First-principles data

At the HSE06 ΔSCF on r2SCAN+rVV10 geometries level, a surface O atom (bonded to Hf, and to Hf of the adsorbate; level with the adsorbate-free surface's top heavy atom) beside the adsorbed product of the step O-H* + O-Hf(OMe)3* → (O)2Hf(OMe)2* + MeOH (earlier: Hf(OMe)4 monomer binds at O-H and loses OMe as MeOH) on monoclinic HfO2(-111) hydroxylated to 2.3 bridged and 2.3 terminal OH groups/nm² (coverage 0.76 per nm²) (remark: its lab check passed, but had no case like this; the product may have lower forms) shows a binding energy E_b of the oxygen 1s level with respect to the vacuum level of the surface without adsorbates (calibrated to one measured line) of 534.51 eV and an E_B(O 1s) − E_B(substrate O 1s) of -0.69 eV.

According to r2SCAN ΔSCF on r2SCAN+rVV10 geometries, an O atom (bonded to W) of intact adsorbed WOF4 on hydroxylated α-Al2O3(0001) surface with 15.3 bridging OH groups per nm² (coverage 0.73 per nm²) (remark: its lab check passed, but had no case like this; less sure, as electrons probably drifted into a level that the hole pulls down) has a binding energy E_b of the oxygen 1s level with respect to the vacuum level of the surface without adsorbates (calibrated to one measured line) of 536.71 eV, an E_B(O 1s) − E_B(substrate O 1s) of 2.47 eV and a final-state contribution to the O 1s core-level shift relative to the substrate peak of -0.52 eV.

According to HSE06 ΔSCF on r2SCAN+rVV10 geometries, an O atom (in C6H19HfInN3O2; bonded to Hf and In; accepting an H bond from O) of the adsorbed product of the step In-O-H* + Hf(NMe2)4 → In-O-Hf(NMe2)3* + HNMe2 (earlier: InMe3 binds at O-H and loses Me as CH4, then H2O replaces the grafted group's Me with OH, releasing CH4 (twice)) on (101)-oriented α-cristobalite SiO2 with a single-silanol surface concentration of 4.9 × 10¹⁴ cm⁻² (coverage 0.61 per nm²) (remark: its lab check passed, but had no case like this; the product may have lower forms) has a binding energy E_b of the oxygen 1s level with respect to the vacuum level of the surface without adsorbates (calibrated to one measured line) of 536.04 eV and an E_B(O 1s) − E_B(substrate O 1s) of -1.91 eV.